Q: What does DD-PBE0 on HSE06 geometries give for fluorine substituting for oxygen next to scandium substituting for hafnium in HfO$_2$ (Pca2$_1$, orthorhombic) (charge +1, spin 1/2, on the O site with 3 Hf at a mean 2.10 Å, about C1 symmetry, nucleus: O with 2 Hf at 2.14 to 2.24 Å and 1 Sc at 2.27 Å, with the most spin) (remark: a lower, rearranged state exists; the electron may be partly the host's own)?
A: The isotropic ¹⁷O hyperfine coupling a is -44.0 MHz, the axial ¹⁷O hyperfine coupling b (A∥ = a + 2b) is -118 MHz, the quadrupole coupling eQVzz/h of ¹⁷O is -13.2 MHz and the net spin on the atom (in its Voronoi cell) is 0.780 electrons.

Task: estimate the r2SCAN molecular dynamics result for the recoil ejection of O from the surface of β-phase Ga$_2$O$_3$(010), clean and reconstructed (kick 25° from the outward normal at a random open azimuth to the outermost O, which has 2 O-Ga bonds to the surface, 1.37 nm² cell at 0 K) (remark: not checked against measurements).
Answer: outward kinetic energy left to the O once it has escaped (estimated after a recoil of 9.37 eV) 0.35 eV and outward kinetic energy left to the O once it has escaped (estimated after a recoil of 10.11 eV) 1.14 eV

Task: estimate the DFT-PBEsol result for polar orthorhombic Hf$_{0.5}$Zr$_{0.5}$O$_2$ (Pca2₁) with N on 3.12% of anion sites, charge-compensated by vacancies on 1.56% of O sites ((111) film, -2% epitaxial strain, one Hf$_{16}$Zr$_{16}$O$_{61}$N$_2$ SQS supercell) (remark: not checked against measurements).
Answer: lattice constant a 5.199 Å, lattice constant b 5.003 Å and lattice constant c 5.047 Å

Q: What does PBEsol (partly with r2SCAN force constants) + T-matrix give for tin substituting for silicon in zinc-blende SiC (neutral charge state) (remark: not checked against measurements; from a small supercell, whose images affect the defect strongly)?
A: The lowest resonant phonon-scattering frequency (sharp or broad, from the scattering phase shifts) is 4.6 THz.

Task: estimate the DFT-r2SCAN result for an In atom (with a share of the trapped electrons; neighbours O at 2.10, 2.30, 2.30, 2.39 and 2.43 Å; nearest metal In at 2.73 Å; 1.76 Å from the defect) at an O vacancy with one H 2.2 Å away (charge -1; as H on metal; the missing O was bonded to 1 Ga and 2 Zn; the metals nearest to the vacant site are In at 1.6 Å, In at 1.8 Å, Ga at 2.5 Å, Zn at 2.6 Å and Zn at 3.2 Å) in amorphous multicomponent oxide with In, Ga and Zn cations in a mole ratio of 2:1:3 (remark: a learned potential made the glass; the structure isn't a minimum in HSE06; metals trap two of the electrons, and in HSE06 such forms are almost never as stable as charge +1; includes a lasting rearrangement of the glass).
Answer: gain of s electrons in the atom's sphere (relative to the same atom without the defect) 0.10

Task: estimate the TASK result for the C_Si substitutional defect near the SiO$_2$-on-4H-SiC polar-face interfaces (model 3) (SiO$_2$ on carbon-face (000-1) 4H-SiC, site in the SiC 1.6 Å away from interface 2, with 4 nearest-neighbour C) (remark: one site in one model; the same calculation in HSE06 missed its lab check).
Answer: effective correlation energy U (charge +1) 0.02 eV and effective correlation energy U (charge 0) 3.09 eV

Q: What does DFT-PBEsol give for the band of the C-C stretch of CH3 bonded to C (mixed with the N-C stretch of CH3 bonded to N; the higher in wavenumber of 2 such; 2 modes per cell) at the reacting site after the step N-H* + Hf(NEtMe)4 → N-Hf(NEtMe)3* + HNEtMe on α-cristobalite SiO$_2$(101) surface with 4.9 NH$_2$/nm² (1.6 nm² surface cell) (remark: not checked against measurements; one of several forms of this termination; the product may have lower forms; rough, from few k-points)?
A: The infrared intensity (per cell, summed over both in-plane directions) is 130 km/mol.

Q: What does DFT-r2SCAN give for an In atom (with a share of the trapped electrons; neighbours O at 2.06, 2.10, 2.24 and 2.32 Å; nearest metal In at 2.66 Å; 5.21 Å from the defect) at interstitial H (charge -1; as a hydroxyl; nearest metals In at 2.5 Å, In at 2.5 Å, In at 2.8 Å, In at 3.0 Å and In at 3.3 Å) in non-crystalline In-Ga oxide of metal composition In:Ga = 3:1 (remark: a learned potential made the glass; it may ionize in a larger cell; metals trap two of the electrons, and in HSE06 such forms are almost never as stable as charge +1; includes a lasting rearrangement of the glass)?
A: The gain of s electrons in the atom's sphere (relative to the same atom without the defect) is 0.10.

Task: estimate the DFT-r2SCAN result for P on Si's site next to P on Si's site in ZrSiO4 (I41/amd) (in its lowest form at each charge) (remark: not checked against measurements).
Answer: relaxation volume (charge 0) 3.1 Å³, slope of the formation energy with tensile biaxial strain in the (001) plane (charge 0) -24 meV/%, slope of the formation energy with tensile strain under uniaxial stress along [100] (charge 0, minimum over orientations) -16 meV/% and slope of the formation energy with tensile strain under uniaxial stress along [100] (charge 0, maximum over orientations) -7 meV/%

Task: estimate the DFT-r2SCAN result for an In atom (bonded to 5 O; 3.92 Å from the defect) at interstitial H (charge -1; as H on metal; nearest metals In at 1.8 Å, In at 1.9 Å, Zn at 2.8 Å, Ga at 2.9 Å and Zn at 3.2 Å) in amorphous multicomponent oxide with In, Ga and Zn cations in a mole ratio of 5:1:3 (remark: such values missed their lab check, which had only other elements; a learned potential made the glass; usually not the lowest form at this charge; the sign means little, as η is near 1).
Answer: quadrupole coupling C_Q of ¹¹⁵In -252 MHz and field-gradient asymmetry η 0.99

Q: What does r2SCAN on HSE06 geometries give for Be on Ga's site next to In on Ga's site in wurtzite GaN (P63mc) (charge 0, spin 1/2, about C1 symmetry, nucleus: Ga with 4 N at 1.93 to 1.95 Å, 1.94 Å from the atom with the most spin) (remark: the isotropic part lacks core polarization; in a test radical the isotropic part was over 25% off the all-electron value)?
A: The isotropic ⁶⁹Ga hyperfine coupling a is -97.0 MHz and the axial ⁶⁹Ga hyperfine coupling b (A∥ = a + 2b) is -0.40 MHz.

Q: What does PBEsol on HSE06 geometries give for copper substituting for zinc next to silicon substituting for zinc in ZnO (charge +2, spin 1/2, about C1 symmetry, nucleus: Cu with 3 O at 1.88 to 1.89 Å, part of the defect and with the most spin)?
A: The net spin on the atom (in its Voronoi cell) is 0.550 electrons.